[evGW0@PBEsol] gallium oxide (Pbcn), +1% uniaxial strain along [001]: calculated lowest direct bandgap = 4.618 eV; vs experimental value: unstrained Ga2O3 (β, C2/m): smallest direct gap 4.9 eV (ARPES)
[r2SCAN] TiIr intermetallic (Cmmm): lattice parameter a = 5.937 angstrom, b-axis length = 6.844 angstrom, c = 2.923 angstrom, density = 13.43 g/cm^3, mean nearest-neighbour distance = 2.656 angstrom, mean interatomic distance between titanium and its 14 nearest neighbouring atoms = 2.876 angstrom
[PBEsol] Rb2AuH5 (I4mm), +3.6% biaxial strain in the (001) plane: mean atomic volume = 20.1 A^3/atom
[PBEsol] Au3Cu5 intermetallic (Cmmm): electronic DOS in a window of about ±0.4 eV centered on the Fermi energy = 0.286 states/eV per atom, VRH shear modulus G = 47.96 GPa, E_Hill = 131.6 GPa, ν_VRH = 0.372, polycrystalline P-wave velocity = 4.108 km/s, polycrystalline transverse sound velocity = 1.857 km/s
[MS1] Gd2Rh6BC (Fm-3m): electronic DOS in a window of about ±0.2 eV centered on the Fermi energy = 0.512 states/eV per atom, spin polarisation in the vicinity of the Fermi level = 22.22 %, maximum atom-resolved spin moment = 6.886 μB
[optB88-vdW] Sc2InAlGa2N6 (Pm) (remark: doubtful: it includes the strain energy of another functional's geometry): ΔH_mix relative to Sc2InGa3N6 (Pm) and Sc2InAl3N6 (Pm) = 8.81 meV/atom
[PBEsol] ZrAuGe2 (P4/nmm): mean atomic volume = 17.7 A^3/atom
[LDA] Ca4CuZn (P4/mmm), on the lattice of Ca4AuZn: calculated energy gap = 0.00 eV
[optB86b-vdW+U] scheelite-type CaMoO4 (I41/a), +2% biaxial strain in the (001) plane, other dimensions held: strain energy E_s = 5.671 meV/atom, direction-averaged in-plane stress σ_ip (positive for tension) = 3.679 GPa
[HSE06] In3AlAs2Sb2 (Cmm2), -1% uniaxial strain along [010]: lattice parameter a = 8.777 angstrom, b-axis length = 8.733 angstrom, c = 6.258 angstrom, density = 5.295 g/cm^3, mean nearest-neighbour distance = 2.610 angstrom, minimum first-shell distance around As = 2.518 angstrom
[HSE06] HfNb2C (hafnium niobium carbide) (Cmmm): electronic DOS in a window of about ±0.2 eV centered on the Fermi energy = 0.397 states/eV per atom, ⟨v_F⟩ = 4.719 10⁵ m/s
[r2SCAN] CsFeF6 (R-3m): mean atomic volume = 17.2 A^3/atom
[MACE-MPA-0 (machine-learned potential)] CsCl-type RhIn (Pm-3m) (remark: without LO-TO splitting): ω_max(Γ) = 160 cm-1
[PET-OMat-S (machine-learned potential)] KLi2P (potassium lithium phosphide) (R-3m): mean atomic volume = 22.5 A^3/atom
[r2SCAN] Ba2Al7Ge (P-4m2): lattice parameter a = 4.628 angstrom, c = 11.03 angstrom, density = 3.768 g/cm^3, mean nearest-neighbour distance = 2.869 angstrom
[HSE06] Ni3PdAg intermetallic (C2/c): formation enthalpy = -0.09 eV per atom
[PBEsol] Ta2AsP (Imm2): electronic DOS in a window of about ±0.2 eV centered on the Fermi energy = 0.134 states/eV per atom, VRH shear modulus G = 114.2 GPa, E_Hill = 288.8 GPa, Drude plasma energy ħω_p averaged over directions = 1.534 eV, ρ_0λ averaged over transport directions = 106.1 10⁻¹⁶ Ω m², ν_VRH = 0.265
[HSE06] CoGa2Se4 (cobalt gallium selenide) (I-42m), -1.5% biaxial strain in the (001) plane: highest zone-center phonon frequency of the computed cell = 302.1 cm-1, maximum atom-resolved spin moment = 2.582 μB, strain energy E_s = 2.811 meV/atom, direction-averaged in-plane stress σ_ip (positive for tension) = -1.293 GPa
[r2SCAN] In2AlP2As (Cm): mean atomic volume = 24.7 A^3/atom
[HSE06] Cd3SSe2 (C2/m): calculated lowest direct bandgap = 0.801 eV
[WC] LiMgHgSb (lithium magnesium mercury antimonide) (F-43m): mean atomic volume = 20.9 A^3/atom
[HSE06] SrPd3Au2 intermetallic (Cmmm): mean atomic volume = 19.9 A^3/atom
[PET-OMAD-S (machine-learned potential)] W5NbAl2 intermetallic (P-4m2): formation enthalpy = -0.06 eV per atom
[HSE06] Cs2GeP2 (Ibam), -3.6% biaxial strain in the (100) plane: mean atomic volume = 33.4 A^3/atom